Calculated properties

## cubic intermetallic OsAl (Pm-3m), Be diffusion via vacancies, substitutional on the Al site, paired with an Al vacancy, chemical potentials limited by the elemental phases or spontaneous vacancy formation, competing compounds neglected
r2SCAN results
remark: this method missed its lab check; an upper bound; diffusion in real samples may be far faster
diffusion activation energy at the equilibrium vacancy concentration under Os-rich conditions: 5.94 eV
diffusion activation energy at the equilibrium vacancy concentration under Al-rich conditions: 6.83 eV

## IrSi (Pnma), Cd migration by the vacancy mechanism, on Si's site, paired with a vacancy of Si, axes b < a < c, rich limits set by the pure elements or spontaneous vacancies, ignoring other compounds
optB86b-vdW on r2SCAN geometries results
remark: the same calculation in r2SCAN missed its lab check; an upper bound; diffusion in real samples may be far faster
diffusion activation energy at the equilibrium vacancy concentration under Ir-rich conditions: 3.12 eV
diffusion activation energy at the equilibrium vacancy concentration under Si-rich conditions: 4.41 eV

## hexagonal tantalum mononitride (P-62m), Mn diffusion via vacancies, substitutional on the Ta site, paired with a Ta vacancy, chemical potentials limited by the elemental phases or spontaneous vacancy formation, competing compounds neglected
optB86b-vdW on r2SCAN geometries results
remark: the same calculation in r2SCAN missed its lab check; may not be converged with the cell's size; diffusion in real samples may be far faster
diffusion activation energy at the equilibrium vacancy concentration under Ta-rich conditions: 7.28 eV
diffusion activation energy at the equilibrium vacancy concentration under N-rich conditions: 4.60 eV

## W (Pm-3n), Pd migration by the vacancy mechanism, on W's site, paired with a vacancy of W
r2SCAN results
remark: this method missed its lab check on differences between solutes
intrinsic diffusion activation energy (equilibrium vacancies): 6.76 eV
Q at fixed vacancy concentration: 3.00 eV

## TiN (Fm-3m), Y migration by the vacancy mechanism, on Ti's site, paired with a vacancy of Ti, rich limits set by the pure elements or spontaneous vacancies, ignoring other compounds
RPBE on r2SCAN geometries results
remark: the same calculation in r2SCAN missed its lab check; diffusion in real samples may be far faster
diffusion activation energy at the equilibrium vacancy concentration under Ti-rich conditions: 5.08 eV
diffusion activation energy at the equilibrium vacancy concentration under N-rich conditions: 3.32 eV

## tetragonal tungsten disilicide (I4/mmm), Os diffusion via vacancies, substitutional on the W site, paired with a W vacancy, chemical potentials limited by the elemental phases or spontaneous vacancy formation, competing compounds neglected
RPBE on r2SCAN geometries results
remark: the same calculation in r2SCAN missed its lab check; may not be converged with the cell's size; an upper bound; diffusion in real samples may be far faster
diffusion activation energy at the equilibrium vacancy concentration under W-rich conditions: 9.01 eV
diffusion activation energy at the equilibrium vacancy concentration under Si-rich conditions: 8.10 eV

## cubic gold (Fm-3m), Os diffusion via vacancies, Au-site substitutional–vacancy pair, vacancy also on the Au site
PBEsol on r2SCAN geometries results
remark: the same calculation in r2SCAN missed its lab check on differences between solutes; a moment differs between the k-meshes
intrinsic diffusion activation energy (equilibrium vacancies): 2.46 eV
Q at fixed vacancy concentration: 1.80 eV

## cubic platinum dialuminide (Fm-3m), Pd diffusion via vacancies, substitutional on the Al site, paired with an Al vacancy, chemical potentials limited by the elemental phases or spontaneous vacancy formation, competing compounds neglected
optB86b-vdW on r2SCAN geometries results
remark: the same calculation in r2SCAN missed its lab check; diffusion in real samples may be far faster
diffusion activation energy at the equilibrium vacancy concentration under Pt-rich conditions: 1.86 eV
diffusion activation energy at the equilibrium vacancy concentration under Al-rich conditions: 3.19 eV